When the etch step (*O)2Si(OH)2 + H2O(g) → (*O)Si(OH)3 + *OH (H2O breaking the Si-O back bond, with a neighbouring group of the surface as the proton's relay; once the site has reacted with 1 H2O) on α-quartz SiO2(10-10) with 7.6 vicinal silanols per nm² (1.31 nm² cell) is calculated with HSE06-D3(BJ)//r2SCAN+rVV10 with a CCSD(T) cluster correction (remark: not checked against measurements), the ΔE_ads prior to reaction (< 0 when bound) is -0.59 eV and the relative energy of the product (separated reactants = 0) is 0.10 eV.

When the reaction O-H* + InMe3 → O-InMe2* + CH4 (first ligand exchange) on Si0.5Ge0.5(100) with dimer Si sites terminated by OH and dimer Ge sites by H, in a side-to-side alternating pattern along the row (1.22 nm² surface cell) is calculated with HSE06-D3(BJ)//r2SCAN+rVV10 (remark: not checked against measurements; one random arrangement of the alloy), the adsorption energy of the reactant before it reacts (negative values mean binding) is -1.07 eV, the energy of the separated products relative to the separated reactants is -1.57 eV, the product-complex energy relative to the separated reactants (products adsorbed, not yet desorbed) is -1.65 eV and the energy of desorption of the gaseous product is 0.08 eV.

We ran rev-vdW-DF2//r2SCAN+rVV10 on the etch step (*N)2(*NH)Si(OCH3) + H2O(g) → (*N)2(*NH)Si(OH) + CH3OH(g) (H2O replacing OCH3) on β-Si3N4(0001) with NH2 and NH coverages of 6.0 and 6.0 nm⁻² (1.50 nm² surface cell) (remark: not checked against measurements) and found that its ΔE_ads prior to reaction (< 0 when bound) is -0.48 eV, its ΔE_rxn with reactants and products at infinite separation is -0.22 eV, its adsorbed product complex energy with respect to the isolated reactants is -0.79 eV and its desorption energy E_des of the volatile product is 0.57 eV.

We ran ωB97M-V//r2SCAN+rVV10 on the ligand transfer F* + GeCl4 → Cl* + GeFCl3, which hands Cl to a top Hf atom (originally bonded to 5 F and 1 O) on amorphous HfO2 with 6.7 F per nm² (1.19 nm² cell) (remark: not checked against measurements; one patch of a glass that a learned potential made; the surface is metastable, as it has a lower form) and found that its ΔE_ads before reaction (negative if bound) is -0.78 eV, its ΔE (separated reactants → separated products) is 0.32 eV, its final-state energy before desorption, relative to the separated reactants is -0.30 eV and its ΔE_des of the gaseous product is 0.62 eV.

When the etch step (*Ge)SiH2Cl + HCl(g) → *GeH + SiH2Cl2(g) (HCl breaking the last Si-Ge back bond) on (111) surface of germanium with every outermost atom terminated by a single hydrogen atom (1.25 nm² surface cell) is calculated with rev-vdW-DF2//r2SCAN+rVV10 (remark: not checked against measurements), the ΔE_ads prior to reaction (< 0 when bound) is -0.22 eV, the ΔE_rxn with reactants and products at infinite separation is -0.41 eV, the adsorbed product complex energy with respect to the isolated reactants is -0.64 eV and the desorption energy E_des of the volatile product is 0.23 eV.

We ran HSE06-D3(BJ)//r2SCAN+rVV10 on the reaction GeH4(g) + Cl* → GeH3* + HCl(g) (exchange with a surface group; the two bonds swap partners) at a surface Sn atom next to Ge on Cl-covered Ge(001)-2×1 (2.56 nm² cell) (remark: not checked against measurements) and found that its adsorption energy of the reactant before it reacts (negative values mean binding) is -0.23 eV, its energy of the separated products relative to the separated reactants is -0.10 eV, its product-complex energy relative to the separated reactants (products adsorbed, not yet desorbed) is -0.20 eV and its energy of desorption of the gaseous product is 0.11 eV.

We ran r2SCAN+rVV10 on the reaction N-H* + Sn(NMe2)4 → N-Sn(NMe2)3* + HNMe2 (first ligand exchange) on Si(100)-2×1 saturated with coadsorbed NH2 and H (one pair per dimer, all NH2 on one side of the row) (1.18 nm² supercell) (remark: not checked against measurements) and found that its ΔE_ads of the pre-reaction complex (negative when bound) is -0.88 eV, its reaction energy with reactants and products at infinite separation is -0.56 eV, its reaction energy ΔE at the best site sampled, with reactants and products at infinite separation is -0.72 eV, its reaction energy ΔE from non-interacting reactants to adsorbed products, desorption not included is -0.88 eV and its volatile by-product desorption energy is 0.32 eV.

When the reaction N-H* + Ti(OiPr)4 → N-Ti(OiPr)3* + iPrOH (first ligand exchange) on AlN(10-10) passivated with one NH2 group per top-layer Al and one H atom per top-layer N (0.93 nm² supercell) is calculated with r2SCAN+rVV10 (remark: not checked against measurements), the ΔE_ads of the pre-reaction complex (negative when bound) is -1.19 eV, the reaction energy with reactants and products at infinite separation is -0.05 eV, the reaction energy ΔE at the best site sampled, with reactants and products at infinite separation is -0.29 eV, the reaction energy ΔE from non-interacting reactants to adsorbed products, desorption not included is -0.66 eV and the volatile by-product desorption energy is 0.61 eV.

We ran r2SCAN+rVV10 on the reaction O-GaEt2* + O3 → O-GaEt(CH2CH2-OOOH)* (oxidant's insertion; following O-H* + GaEt3 → O-GaEt2* + C2H6; the grafted Ga is bonded to one O and one OH of the surface) on hydroxylated β-Ga2O3(010), with 5.8 terminal OH and 5.8 bridging OH per nm² (1.37 nm² cell) (remark: not checked against measurements; an electron probably moves on adsorption; the surface has already gained unpaired spins) and found that its adsorption energy of the reactant before it reacts (negative values mean binding) is -1.51 eV.

We ran HSE06-D3(BJ)//r2SCAN+rVV10 on the reaction H2(g) + CH3* → H* + CH4(g) (exchange with a surface group; the molecule's H atom bonds to the surface group's C atom, and the rest of the molecule stays on the surface) at a surface Ga atom on otherwise clean GaAs(001) surface in its c(4×4)α reconstruction (with H on a neighbouring As, dimer in the middle of its block, 1.28 nm² surface cell) (remark: not checked against measurements) and found that its adsorption energy of the reactant before it reacts (negative values mean binding) is -0.09 eV, its energy of the separated products relative to the separated reactants is 0.65 eV, its overall reaction energy at the best site found, separated reactants to separated products is -0.30 eV, its product-complex energy relative to the separated reactants (products adsorbed, not yet desorbed) is 0.42 eV and its energy of desorption of the gaseous product is 0.23 eV.

We ran rev-vdW-DF2//r2SCAN+rVV10 on the reaction O-H* + SiH3(NiPr2) → O-SiH3* + HNiPr2 (first ligand exchange) on GaN(0001) surface with OH on three out of every four top Ga atoms and H2O on the fourth (1.05 nm² surface cell) (remark: not checked against measurements; the polar slab has an unscreened field) and found that its adsorption energy of the reactant before it reacts (negative values mean binding) is -0.46 eV and its overall reaction energy at the best site found, separated reactants to separated products is -0.64 eV.

When the ligand transfer F* + Ga(NMe2)3 → NMe2* + GaF(NMe2)2, which hands NMe2 to a top Zn atom (originally bonded to 4 F and 1 O) on fluorine-passivated wurtzite ZnO(10-10) with 11.9 fluorine atoms per nm² (1.34 nm² surface cell) is calculated with rev-vdW-DF2//r2SCAN+rVV10 (remark: not checked against measurements; the surface is metastable, as it has a lower form), the ΔE_ads before reaction (negative if bound) is -1.96 eV and the ΔE (separated reactants → separated products) is -0.79 eV.

When the etch step F2(g) → F (on 1 In and 1 O) + F (on 2 In), with the surface's In-O parted (F2 breaking its F-F bond) on bare (111) surface of cubic bixbyite In2O3 (1.78 nm² surface cell) is calculated with RPBE//r2SCAN+rVV10 (remark: not checked against measurements), the ΔE_ads prior to reaction (< 0 when bound) is -0.19 eV, the relative energy of the product (separated reactants = 0) is -2.19 eV and the lowest-energy-product ΔE for the same dissociation, from separated reactants, bonding may differ from the equation is -2.45 eV.

We ran ωB97M-V//r2SCAN+rVV10 on the reaction H2O(g) + Cl* → OH* + HCl(g) (exchange with a surface group; the molecule's H atom bonds to the surface group's Cl atom, and the rest of the molecule stays on the surface) at a surface In atom on otherwise H-covered InN(0001) (H on three top atoms in four, a neighbouring In bears H, 1.30 nm² cell) (remark: not checked against measurements) and found that its adsorption energy of the reactant before it reacts (negative values mean binding) is -1.42 eV and its energy of the separated products relative to the separated reactants is 0.68 eV.